DFT results

Crystal; Case; Functional; Remark; Mean energy of the Ti d level in the conduction band (above the valence band edge) [eV]; Bottom of the Ti d level in the conduction band (above the valence band edge) [eV]; Top of the Ti d level in the conduction band (above the valence band edge) [eV]; Filling of the Ti d level in the conduction band [%]; Share on Ti of the Ti d level in the conduction band [%]
In2O3 (Ia-3) with Ti on 3.12% of the In sites (9.5×10²⁰ cm⁻³); periodic array of neutral dopants, site beside 6 O, at the undoped r2SCAN lattice, site symmetry 2, no spin-orbit coupling; LAK on r2SCAN geometries; "not checked against measurements; another form is close in energy, and other methods may prefer it"; 3.81; 3.54; 4.28; 0.0; 70